DFT results

SrMg$_{6}$Al$_{2}$ (space group P4/mmm), point defect $\mathrm{Va_{Mg}}$ (q = 0) (site 1 of 3), 72-atom supercell; r2SCAN; mean radial displacement of the defect's first coordination shell (positive outward): -0.012 angstrom; largest displacement magnitude among host-lattice atoms: 0.094 angstrom
BiSeBr (space group P3m1), sheet, 1 layer; sX-LDA; calculated E$_{gap}$: 1.9 eV [experiment: bulk BiSeBr (Pnma): optical gap = 1.54 eV (light polarised E perpendicular to c)]
MgLaIrSi2 (space group I-4m2), (100) surface, 6.2 Å film; HSE06; N(E) within ~0.2 eV of E$_{F}$: 0.364 states/eV per atom
MnCoAl$_{12}$ (space group Amm2), point defect $\mathrm{Va_{Al}}$ (q = 0) (next to 10 Al and 1 Co), 28-atom supercell; optB88-vdW; N(E) within ~0.4 eV of E$_{F}$: 0.309 states/eV per atom